According to HISS, the (110) surface of Rh2ZnB (Cmcm) (13.9 Å film) has a DOS within ~0.2 eV of EF of 0.227 states/eV per atom.
At the HSE12 level, the (111) face of Sc6Sn2N (scandium tin nitride) (Fm-3m) (10.3 Å thick film) shows a calculated energy band gap of 0.0 eV.
At the r²SCAN+rVV10 level, the (100) surface of Cr3Pd7 (C2/m) (13.5 Å film) (remark: not the ground state; doubtful: it includes the strain energy of another functional's geometry) shows a specific surface energy of 2.0 J/m2.
At the HSE06 level, AgIBr2 (C2/m) shows a calculated minimum direct energy gap of 1.391 eV.
According to PBEsol, the (100) face of intermetallic AuAg2 (Immm) (8.5 Å thick film) has a specific surface energy of 1.2 J/m2.
At the HSE06 level, the (110) surface of Ta5VMo4 (P4/mmm) (6.8 Å film) shows a DOS within ~0.2 eV of EF of 0.843 states/eV per atom.
According to PET-OMAD-S (machine-learned potential), Zn substituting for In in TaRu2In (P4/mmm) (1 in 8) has an energy of substitution of -0.2 eV.
According to PET-MAD-S 1.6 (machine-learned potential), neutral interstitial hydrogen (H_{i}) in Sr8AsP5 (I-4) (28-atom simulation cell, with respect to the elemental phases) has an E_form of -0.5 eV.
According to PBEsol, GaFe3N4 (gallium iron nitride) (P-43m) has a polycrystalline longitudinal sound velocity of 7.520 km s⁻¹, a polycrystalline transverse sound velocity of 3.386 km s⁻¹ and a Debye temperature (elastic) of 531.1 K.
At the HSE06 level, MgHg5SeTe5 (P1) shows a calculated E_LUMO − E_HOMO of 0.193 eV.
According to r²SCAN+SOC, a neutral copper interstitial (Cu_{i}) in intermetallic RuPt2CuAl2 (P-4m2) (24-atom simulation cell, with respect to the elemental phases) (remark: doubtful: it includes the strain energy of another functional's geometry) has an E_form of -0.9 eV.
According to PET-MAD-S 1.6 (machine-learned potential), arsenic substituting for phosphorus (As_{P}) in Ga2PSb (I-42d) (1/10 substitution) has an energy of substitution of 0.1 eV.
According to TASK, the (11-20) surface of InBiTe2 (R3m) (13.1 Å film) has an ionisation energy of 4.5 eV.
At the LDA level, the (100) face of HgS (mercury sulfide) (P4_2/mnm) (14.3 Å thick film) shows an electron affinity χ of 5.5 eV.
According to PBEsol, a neutral tantalum-site vacancy (v_{Ta}) (15-fold site) in intermetallic Ta4V3 (P6/mmm) (28 atoms/cell) has a DOS within ~0.4 eV of EF of 1.135 states/eV per atom.
According to HSE06, the (110) surface of MgAg2Cu (Fm-3m) (4.4 Å film) (remark: doubtful: it includes the strain energy of another functional's geometry) has a specific surface energy of 0.9 J/m2.